DFT results

According to r2SCAN+rVV10, layered hexagonal phase of ZnO with a cadmium cation fraction of 33.3%, constrained to stay flat (stress-free, one quasi-random Zn32Cd16O48 cell) has a mean Bader charge of Zn of 1.30 e, a mean Bader charge of Cd of 1.23 e and a mean Bader charge of O of -1.28 e. At the r2SCAN+rVV10 level, ZnO (wurtzite), Be content 25% of cation sites ((0001) film at -1% biaxial strain, one quasi-random Zn36Be12O48 cell) shows a mean Bader charge of Zn of 1.28 e, a mean Bader charge of Be of 1.76 e and a mean Bader charge of O of -1.40 e. At the r2SCAN+rVV10 level, wurtzite ZnO with Mg on 50% of the cation sites ((0001) film at +2% biaxial strain, one quasi-random Zn24Mg24O48 cell) shows a mean Bader charge of Zn of 1.27 e, a mean Bader charge of Mg of 1.74 e and a mean Bader charge of O of -1.50 e. At the r2SCAN+rVV10 level, layered hexagonal phase of ZnO with a beryllium cation fraction of 16.7%, constrained to stay flat (stress-free, one quasi-random Zn40Be8O48 cell) shows a mean Bader charge of Zn of 1.31 e, a mean Bader charge of Be of 1.77 e and a mean Bader charge of O of -1.38 e. At the r2SCAN+rVV10 level, ZnO (wurtzite), Cd content 25% of cation sites ((0001) film at -1% biaxial strain, one quasi-random Zn36Cd12O48 cell) shows a mean Bader charge of Zn of 1.29 e, a mean Bader charge of Cd of 1.21 e and a mean Bader charge of O of -1.27 e. At the r2SCAN+rVV10 level, the wurtzite polymorph of ZnO ((0001) film at +1% biaxial strain) shows a mean Bader charge of Zn of 1.29 e and a mean Bader charge of O of -1.29 e. At the r2SCAN+rVV10 level, layered hexagonal phase of ZnO with a magnesium cation fraction of 16.7%, constrained to stay flat (stress-free, one quasi-random Zn40Mg8O48 cell) shows a mean Bader charge of Zn of 1.31 e, a mean Bader charge of Mg of 1.74 e and a mean Bader charge of O of -1.38 e. At the r2SCAN+rVV10 level, cubic zinc-blende ZnO with 25% of the cations substituted by Mg (stress-free, one quasi-random Zn36Mg12O48 cell) shows a mean Bader charge of Zn of 1.27 e, a mean Bader charge of Mg of 1.73 e and a mean Bader charge of O of -1.39 e. According to r2SCAN+rVV10, zinc blende ZnO with Mg on 58.3% of the cation sites (stress-free, one quasi-random Mg28Zn20O48 cell) has a mean Bader charge of Zn of 1.25 e, a mean Bader charge of Mg of 1.73 e and a mean Bader charge of O of -1.53 e. According to r2SCAN+rVV10, rs-ZnO with 50 cation% Ca (stress-free, one quasi-random Zn24Ca24O48 cell) has a mean Bader charge of Zn of 1.27 e, a mean Bader charge of Ca of 1.52 e and a mean Bader charge of O of -1.40 e. According to r2SCAN, a random fcc Ag0.75Zn0.25 alloy has a mean Bader charge of Zn of 0.26 e and a mean Bader charge of Ag of -0.09 e. At the r2SCAN+rVV10 level, Al-doped wurtzite Zn0.67Mg0.33O with Al on 8.33% of cation sites and charge-compensating vacancies on 4.17% of cation sites (stress-free, one quasi-random Zn26Mg16Al4O48 cell) shows a mean Bader charge of Zn of 1.28 e, a mean Bader charge of Mg of 1.74 e, a mean Bader charge of Al of 2.57 e and a mean Bader charge of O of -1.48 e. According to r2SCAN+rVV10, ZnO (wurtzite), Sr content 33.3% of cation sites (stress-free, one quasi-random Zn32Sr16O48 cell) has a mean Bader charge of Zn of 1.25 e, a mean Bader charge of Sr of 1.54 e and a mean Bader charge of O of -1.35 e. At the r2SCAN+rVV10 level, monoclinic (P21/c) ZrO2 with Zn on 3.12% of the cation sites and compensating vacancies on 1.56% of the O sites (clamped to the polar phase's (111) plane at +2% biaxial strain, in its own lowest orientation, one quasi-random Zr31ZnO63 cell) shows a mean Bader charge of Zn of 1.37 e, a mean Bader charge of Zr of 2.68 e and a mean Bader charge of O of -1.34 e. At the r2SCAN+rVV10 level, wurtzite-type Zn0.67Mg0.33O containing 2.08 at.% substitutional selenium on an anion basis (stress-free, one quasi-random Zn32Mg16O47Se cell) shows a mean Bader charge of Zn of 1.26 e, a mean Bader charge of Mg of 1.74 e, a mean Bader charge of O of -1.43 e and a mean Bader charge of Se of -0.93 e. According to r2SCAN+rVV10, ZnO (wurtzite), Sr content 16.7% of cation sites (stress-free, one quasi-random Zn40Sr8O48 cell) has a mean Bader charge of Zn of 1.27 e, a mean Bader charge of Sr of 1.55 e and a mean Bader charge of O of -1.32 e. At the r2SCAN+rVV10 level, h-BN-like ZnO with 4.17% In and 2.08% compensating vacancies on the cation sublattice, constrained to be planar (stress-free, one quasi-random Zn45In2O48 cell) shows a mean Bader charge of Zn of 1.31 e, a mean Bader charge of In of 1.89 e and a mean Bader charge of O of -1.31 e. At the r2SCAN+rVV10 level, Sc-doped wurtzite Zn0.67Mg0.33O with Sc on 4.17% of cation sites and charge-compensating vacancies on 2.08% of cation sites (stress-free, one quasi-random Zn29Mg16Sc2O48 cell) shows a mean Bader charge of Zn of 1.28 e, a mean Bader charge of Mg of 1.74 e, a mean Bader charge of Sc of 2.04 e and a mean Bader charge of O of -1.44 e. At the r2SCAN+rVV10 level, Li/In co-substituted wurtzite ZnO with cation-site fractions of 16.7% Li and 16.7% In (stress-free, one quasi-random Zn32Li8In8O48 cell) shows a mean Bader charge of Zn of 1.28 e, a mean Bader charge of Li of 0.89 e, a mean Bader charge of In of 1.84 e and a mean Bader charge of O of -1.31 e. At the r2SCAN+rVV10 level, wurtzite ZnO with Li on 16.7% of the cation sites and Sc on 16.7% of the cation sites (stress-free, one quasi-random Zn32Li8Sc8O48 cell) shows a mean Bader charge of Zn of 1.28 e, a mean Bader charge of Li of 0.89 e, a mean Bader charge of Sc of 2.03 e and a mean Bader charge of O of -1.34 e. At the r2SCAN+rVV10 level, Zn0.67Mg0.33O (wurtzite), Be content 16.7% of cation sites (stress-free, one quasi-random Zn24Mg16Be8O48 cell) shows a mean Bader charge of Zn of 1.27 e, a mean Bader charge of Mg of 1.73 e, a mean Bader charge of Be of 1.77 e and a mean Bader charge of O of -1.51 e. According to r2SCAN+rVV10, Li/Sc co-substituted wurtzite ZnO with cation-site fractions of 8.33% Li and 8.33% Sc (stress-free, one quasi-random Zn40Li4Sc4O48 cell) has a mean Bader charge of Zn of 1.28 e, a mean Bader charge of Li of 0.89 e, a mean Bader charge of Sc of 2.03 e and a mean Bader charge of O of -1.31 e. At the r2SCAN+rVV10 level, cubic zinc-blende ZnO with 25% of the cations substituted by Ca (stress-free, one quasi-random Zn36Ca12O48 cell) shows a mean Bader charge of Zn of 1.26 e, a mean Bader charge of Ca of 1.53 e and a mean Bader charge of O of -1.33 e.